Cs2KRbTe6 (Cm) / SCAN / calculated band gap E_g 0.84 eV
Si7C5 (Pm), neutral C-site vacancy (site 5 of 5), supercell size: 24 atoms, chemical potential limit: C-rich / PET-OMAD-S (machine-learned potential) / formation enthalpy 1.34 eV
Li2NbF6 (P-31m), (10-10) surface, 12.8 Å film / PBEsol / surface energy 0.28 J m-2
B2 YAl, neutral Al-on-Y antisite, supercell of 32 atoms / LAK / average DOS within approximately ±0.4 eV of the Fermi level 0.371 states/eV per atom
Au7Al5 (C2/m) / MS-B86bl / average DOS within approximately ±0.4 eV of the Fermi level 0.272 states/eV per atom
Cs3TeO4F (P-43m), S incorporated on the O sublattice, 1/16 substitution / r²SCAN / lattice parameter along the a axis 6.234 angstrom / avg. dopant–NN distance 2.264 angstrom / per-atom volume change ΔV/V_0 2.590 %
BiSb2GaTe6 (Cm) / r2SCAN+rVV10 (remark: doubtful: the average over energy may be far from the value at the Fermi level itself, and can even change the other way) / average DOS within approximately ±0.4 eV of the Fermi level 0.256 states/eV per atom
Sc4CS3 (Cmmm) / PBEsol / enthalpy of formation -1.73 eV per atom
beta-PdCu / r²SCAN (remark: doubtful: the average over energy may be far from the value at the Fermi level itself, and can even change the other way) / average DOS within approximately ±0.4 eV of the Fermi level 1.042 states/eV per atom
(100)-oriented Ni6SnSe2 surface (I4mm), 3.6 Å thick / PBEsol / surface energy 1.38 J m-2
Ag2CO3 (P21/m) / PBEsol / Voigt–Reuss–Hill shear modulus 17.70 GPa / modulus of elasticity (Hill average) 48.75 GPa / VRH Poisson's ratio 0.378 / polycrystalline P-wave velocity 3.809 km/s / transverse elastic wave velocity in the polycrystal 1.689 km/s / elastic Debye temperature θ_D 245.8 K
K2Pb2Ge2O7 (P-3) / HSE06 / calculated direct band gap 4.446 eV
FeCoAs4 (P2/m), neutral Co-site vacancy, 24-atom supercell, referenced to the pure elements / HSE06 (remark: doubtful: it includes the strain energy of another functional's geometry) / formation enthalpy 3.02 eV
Sr4MoWO8 (Cmmm) / PBEsol (remark: doubtful: the cell and its end members may not have kept one structure) / mixing enthalpy with respect to I4/mmm Sr2MoO4 and I4/mmm Sr2WO4 -7.261 meV atom⁻¹
rock-salt lead monotelluride (Fm-3m), Ta incorporated on the Pb sublattice, 1/16 substitution / PBE0 / total magnetization of the cell 3 μB / maximum local spin moment 1.740 μB
Ti4Ir2Co (R-3m) / HSE06 / average DOS within approximately ±0.4 eV of the Fermi level 0.472 states/eV per atom / spin polarization ratio near the Fermi energy 24.64 % / maximum local spin moment 1.825 μB